Computed values

## alpha-quartz SiO₂ [P3₂21, trigonal], fluorine–hydrogen defect pair (Fᵢ–Hᵢ), charge +1, spin 1/2, about C1 symmetry, nucleus: O with 2 Si at 1.62 Å, 2.86 Å from the atom with the most spin
DFT-HSE06 results
remark: HSE06, which gave the structure, may spread the hole too far
¹⁷O Fermi contact term: -4.00 MHz
uniaxial hyperfine constant b of the oxygen-17 nucleus (A∥ = a + 2b): -2.62 MHz
¹⁷O quadrupole coupling constant: -5.39 MHz
asymmetry parameter η: 0.31
N↑ − N↓ in the atom's Voronoi cell: 0.013 electrons
local s-channel spin population (PAW-sphere projection): 0.001 electrons

## baddeleyite-type HfO₂, interstitial molybdenum atom, charge -1, spin 1/2, about C1 symmetry, nucleus: O with 4 Hf at 2.16 to 2.25 Å, 3.04 Å from the atom with the most spin
DD-PBE0 on HSE06 geometries results
¹⁷O Fermi contact term: -30.2 MHz
uniaxial hyperfine constant b of the oxygen-17 nucleus (A∥ = a + 2b): -4.31 MHz
¹⁷O quadrupole coupling constant: -0.58 MHz
N↑ − N↓ in the atom's Voronoi cell: 0.044 electrons